First-principles data

Within CAM-B3LYP, Rb$_{2}$HfCl$_{6}$ [#164] (at the lattice parameters of Rb$_{2}$TiCl$_{6}$) is found to have a calculated lowest direct bandgap of 8.479 eV.
MgTlBiCl$_{6}$ [#149] (-2.4% equibiaxial strain in (11$\bar{2}$0)) was studied in PBEsol, where its calculated lowest direct bandgap equals 3.431 eV.
Within AM05, Ca$_{2}$MgN$_{2}$ [#12] is found to have a calculated lowest direct bandgap of 0.256 eV.
InAl$_{5}$N$_{6}$ [#156] was studied in HSE06, where its calculated lowest direct bandgap equals 2.715 eV.
Within HSE06, Na2GeBr2Cl2 [Cmmm] (+3% uniaxial strain along [010], other dimensions held) is found to have a calculated lowest direct bandgap of 3.888 eV.
Within HSE06, CaGeTe$_{2}$ [#166] (under 4 GPa pressure) is found to have a calculated lowest direct bandgap of 2.010 eV.
Cu$_{2}$ZnSiS$_{2}$Te$_{2}$ [#5] (ε$_{biax}$ = +1.5% in the (001) plane, all other strains zero) was studied in LDA, where its calculated lowest direct bandgap equals 0.506 eV.
AgCu$_{2}$PS$_{4}$ [#121] was studied in B1WC, where its calculated lowest direct bandgap equals 2.520 eV.
RbLiCdS$_{2}$ [#156] was studied in TPSSh, where its calculated lowest direct bandgap equals 2.439 eV.
Rb$_{2}$PdF$_{3}$Cl [#38] was studied in TASK, where its calculated lowest direct bandgap equals 2.430 eV.
CsMgAgS2 [Cmme] (-1.5% biaxial strain in the (010) plane) was studied in HISS+SOC, where its calculated lowest direct bandgap equals 3.635 eV, its ΔE vs. the undeformed cell equals 2.009 meV atom⁻¹ and its average in-plane normal stress (+ tensile, − compressive) equals -0.788 GPa.
Within HSE06, Mg$_{2}$SeTe [#166] is found to have a calculated lowest direct bandgap of 2.078 eV.
Within DD-r²SCANH+SOC, BiGaF$_{6}$ [#148] is found to have a calculated lowest direct bandgap of 8.300 eV.
Cd$_{2}$I$_{3}$Cl$_{3}$ [#5] (+2% equibiaxial strain in (001)) was studied in sX-LDA, where its calculated lowest direct bandgap equals 3.154 eV.
Ga$_{6}$As$_{5}$Sb [#156] was studied in LAK, where its calculated lowest direct bandgap equals 0.328 eV.
Ba$_{2}$BeN$_{2}$ [#139] was studied in DD-RSH-CAM+SOC, where its calculated lowest direct bandgap equals 2.087 eV.